* molecular O2 interstitial defect in low-density a-InGaZnO4 (5.24 g/cc), next to a void, where at charge 0 it settles as molecular O2 in the triplet state, both O atoms lacking bonds to metal cations: HISS (remark: a learned potential made the glass; not checked against measurements, and a related check on crystals missed; one site in one model; includes a lasting rearrangement of the glass) effective electron–electron correlation energy U 0.43 eV